First-principles data

amorphous In-Ga-O with In:Ga = 2:1, O atom (bonded to 2 In and 1 Ga at 1.81 to 2.13 Å), defect-free, melt-quenched sample 1
functional: r2SCAN with semicore states
remark: such values missed their lab check; a learned potential made the glass
quadrupole coupling C_Q of ¹⁷O: 5.97 MHz

aqueous species Si(OSiH3)(OH)2–OSiH3, initial state, bond at the dash not yet attacked
functional: B3LYP-D4/C-PCM
Si-O distance (bond to the leaving group): 1.619 Å

zinc-blende BP, indium on the boron site, defect conc. 1E20/cm³, charge 0
functional: r2SCAN + T-matrix and Boltzmann transport
remark: this method missed its lab check
mean phonon-defect scattering rate from the mass change alone (1.5 THz): 0.47 ns⁻¹
mean phonon-defect scattering rate from the mass change alone (2 THz): 1.8 ns⁻¹
mean phonon-defect scattering rate from the mass change alone (3 THz): 18 ns⁻¹
mean phonon-defect scattering rate from the mass change alone (4 THz): 220 ns⁻¹
mean phonon-defect scattering rate from the mass change alone (6 THz): 130 ns⁻¹
mean phonon-defect scattering rate from the mass change alone (8 THz): 77 ns⁻¹

non-crystalline In–Ga–Zn oxide with [In]:[Ga]:[Zn] = 5:1:3, Zn atom (bonded to 5 O; 2.62 Å from the defect) at interstitial H (charge -1; as a hydroxyl; nearest metals Zn at 2.3 Å, Zn at 2.6 Å, Zn at 2.6 Å, In at 2.7 Å and Ga at 3.0 Å)
functional: r²SCAN
remark: such values missed their lab check; a learned potential made the glass; it may ionize in a larger cell; metals trap two of the electrons, and in HSE06 such forms are almost never as stable as charge +1
quadrupole coupling C_Q of ⁶⁷Zn: 15.8 MHz
field-gradient asymmetry η: 0.39

free-standing (100) slab of polar orthorhombic (Pca21) Hf0.5Zr0.5O2 with 4 cation layers, unpassivated surfaces, lateral cell optimized, polar direction c, Hf and Zr ordered in alternate layers, areas and face polarities refer to the film as cut
functional: r2SCAN on r2SCAN+rVV10 geometries
remark: not checked against measurements
energy of the crystal that it was cut from relative to the bulk monoclinic (P21/c) phase: 54.6 meV per cation

AlCl adsorbed on Al-terminated θ-CuAl2(001) precovered with 15.7 Al per nm², A = 1.46 nm²
functional: optB88-vdW//rev-vdW-DF2
remark: the same calculation in rev-vdW-DF2 missed its lab check on clean surfaces; the surface itself rearranges; an adsorbed state may be short-lived
adsorption energy (negative if bound): -1.89 eV
change in adsorption energy from the clean surface (positive if weaker): -0.26 eV

the reaction AlI2* → AlI* + I* on Al/Ir-terminated IrAl(110)
functional: rev-vdW-DF2
remark: this method puts whole depositions too far uphill
reaction energy (each species adsorbed separately): -0.50 eV

NaCl-type MgO, (111) film coherently strained to NbN, space group R-3m
functional: HSE06 on r2SCAN+rVV10 geometries
remark: not checked against measurements
calculated band gap: 5.44 eV

a single Ru adatom on bare TiN(111), ending in Ti
functional: RPBE
remark: the same calculation in r2SCAN+rVV10 missed its lab check on metal adatoms; the program warned about an electronic state; the slab's magnetism may be an artefact
adsorption energy from the free atom (negative if bound): -5.989 eV

CH3C(O)CHC(CH2)O adsorbed on Rh(111) with an Si precoverage of 15.9 nm⁻², A = 1.57 nm²
functional: rev-vdW-DF2
shortest bond from adsorbate O to surface Si: 1.68 Å
shortest bond from adsorbate C to surface Si: 1.95 Å
longest C-C bond length within the adsorbate: 1.55 Å
longest C-O bond length within the adsorbate: 1.45 Å

clean Co(0001), reaction Mo(MeCp)(CO)2(NO) → O* + C8H7MoNO2* (Mo(MeCp)(CO)2(NO) = dicarbonyl(methylcyclopentadienyl)(nitrosyl)molybdenum), supercell area of 0.84 nm²
functional: RPBE//r2SCAN+rVV10
remark: r2SCAN+rVV10 missed its lab check on barriers; other bonds change too
activation barrier (from the adsorbed state): 0.88 eV
transition-state energy (relative to the separated reactants): 0.54 eV

non-crystalline In–Ga–Zn oxide with [In]:[Ga]:[Zn] = 4:1:1, O atom (bonded to 2 In, 1 Ga and 1 Zn; 2.80 Å from the defect) at an O vacancy holding one H (charge +1; as H on metal; the missing O was bonded to 2 In and 2 Ga; nearest metals Ga at 1.8 Å, Ga at 2.0 Å, In at 2.3 Å, In at 2.4 Å and Ga at 3.4 Å)
functional: LAK on r2SCAN geometries
remark: such values missed their lab check; a learned potential made the glass
quadrupole coupling C_Q of ¹⁷O: -1.81 MHz

O vacancy with added S near the amorphous SiO2/amorphous InGaZnO4 interface, z = 0.8 Å into amorphous InGaZnO4, with z = 0 at interface 1
functional: HSE06
remark: one site in one model
net spin moment (charge state +3): 1 μB
length of the S atom's shortest bond, to O (charge state +3): 1.564 Å
intrinsic atomic orbital (IAO) charge of the S atom (charge state +3): 0.57 e
largest Hirshfeld spin of one atom, on S (charge state +3): 0.60 μB

the gas-phase dissociative ionization e⁻ + Mo(CO)2(N2) → Mo(CO)2⁺ + N2 + 2 e⁻
functional: r2SCAN-D4//ωB97X-D3(BJ)
remark: not checked against measurements
thermochemical threshold energy at 0 K: 8.83 eV

one He atom on free-standing graphene with a 21.8° tilt boundary of pentagons and heptagons
functional: HSE06-D3(BJ) on r2SCAN+rVV10 geometries
remark: r2SCAN+rVV10 missed its lab check on the few such cases measured; partly strain, at r2SCAN+rVV10's lattice constant
energy relative to the free gas (at the transition state for passing through): 5.48 eV
barrier to pass through the sheet from its physisorption well: 5.50 eV

the gas-phase dissociative electron attachment e⁻ + Hf(EtCp)(NMe2)2 → Hf(EtCp)(NMe2)⁻ + NMe2
functional: r2SCAN-D4//ωB97X-D3(BJ)
remark: not checked against measurements
thermochemical threshold energy at 0 K: 3.58 eV

amorphous In-Zn oxide (In:Zn = 1:1), In atom (neighbours O at 2.11, 2.15, 2.26, 2.31 and 2.38 Å; nearest metal Zn at 2.92 Å; 5.19 Å from the defect) with the most spin in its sphere at an O vacancy holding one H (charge 0; as H on metal; the missing O was bonded to 2 In and 2 Zn; nearest metals In at 2.0 Å, Zn at 2.1 Å, In at 2.2 Å, Zn at 2.3 Å and Zn at 3.0 Å)
functional: r²SCAN
remark: a learned potential made the glass; it may ionize in a larger cell; this form is never the stable one in HSE06
net s spin on the atom (in its PAW sphere): 0.063 electrons
net p spin on the atom (in its PAW sphere): 0.057 electrons
net d spin on the atom (in its PAW sphere): 0.012 electrons

bare amorphous InGaZnO4, surface In atom (bonded to 4 O, and to F of the adsorbate; 1.2 Å below the adsorbate-free surface's top heavy atom) beside reacted ClF3 (split into ClF2 (on In and O) and F (on Zn)), coverage 0.86 per nm²
functional: PBEsol ΔSCF on r2SCAN+rVV10 geometries
remark: its lab check passed, but had no case like this; one small patch, and a learned potential made the glass; its calibration, in a metal, may not carry over; other products may be lower
core-level In 3d5/2 binding energy (from the vacuum level of the adsorbate-free surface, calibrated to one measured line): 450.94 eV

the gas-phase ligand exchange IrCl3 + BH3 → IrHCl2 + BH2Cl
functional: r2SCAN-D4//ωB97X-D3(BJ)
remark: not checked against measurements; strong spin-orbit coupling is left out
reaction enthalpy at 298 K: -119.0 kJ/mol

chromium-doped Hf0.5Zr0.5O2, monoclinic P21/c polymorph, 18.8% cation-site substitution, 4.69% of O sites vacant as compensation, fully relaxed Hf13Zr13Cr6O61 supercell, one special quasi-random structure
functional: r²SCAN
remark: not checked against measurements
mean optical permittivity: 4.83

Cu [Fm-3m], Zr_Cu + H_i defect complex, supercell of 108 sites, pair distance 3.13 Å, 3 shared host neighbours, H with 6 neighbouring Cu
functional: r²SCAN
shortest H-Cu distance: 1.84 Å

clean Ru(0001), O atom (in Cl3MoO; bonded to Mo, and to Ru of the surface) of the adsorbed product of the step MoOCl4 → MoOCl3* + Cl*, adsorption density 0.99 nm⁻²
functional: PBEsol ΔSCF on r2SCAN+rVV10 geometries
remark: its lab check passed, but had no case like this; the product may have lower forms
core-level O 1s binding energy (from the Fermi level, calibrated to one measured line): 530.16 eV

methylated a-SiO2 (SiOCH model) with 2.8 Si-CH3 and 1.4 OH per nm², reaction C6H15Si* + H2 → C6H16Si + H* at a full inhibitor layer of butyl(dimethylamino)dimethylsilane (bound by SiMe2(nBu)(NMe2) + H* → SiC6H15* + C2H7N; 0.7 per nm²), supercell area of 1.45 nm²
functional: r2SCAN+rVV10
remark: one patch of a glass that a learned potential made; the slab may have a lower form
Si-H distance at the transition state (a bond that the reaction forms): 1.75 Å
H-O distance at the transition state (a bond that the reaction forms): 1.31 Å
H-H distance at the transition state (a bond that the reaction breaks): 0.92 Å
Si-O distance at the transition state (a bond that the reaction breaks): 2.09 Å
lower bound on the transition state's imaginary frequency: 925 cm-1
zero-point correction to the transition-state energy (relative to the separated reactants): 0.11 eV

gaseous InEt(hmds)⁺, cation of: (bis(trimethylsilyl)amido)(ethyl)indium
functional: ωB97M-V//ωB97X-D3(BJ)
ground-state spin multiplicity: 1